formula, space group, system, functional, remark, top zone-centre optical mode [cm-1]
ordered Mg₀.₈Zn₀.₂O, "R3̄m, rhombohedral", -, SevenNet-l3i5+D3(BJ) (machine-learned potential), without LO-TO splitting, 634
Sn₂GeZnO₄, -, sheet, MACE-MPA-0 (machine-learned potential), without LO-TO splitting, 513
Hg₄SeSTe₂, "P4/mmm, tetragonal", -, PET-OMat-S (machine-learned potential), without LO-TO splitting, 139
KRbInAgCl₆, "F4̄3m, cubic", -, PET-OMat-S (machine-learned potential), without LO-TO splitting, 268
CoNiSi₄, "P4/mmm, tetragonal", -2% uniaxial deformation along [001], GFN1-xTB (tight binding), without LO-TO splitting, 352
beta-MgCl₂, "P3̄m1, trigonal", ε_biax = +1% in the (0001) plane, PET-OMat-S+D3(BJ) (machine-learned potential), without LO-TO splitting, 338
Heusler MnNi₂Si, -, -, DFT (PBEsol), without LO-TO splitting, 290
SrCaNb₂O₆, "P4/mmm, tetragonal", -, DFT (PBE), without LO-TO splitting, 646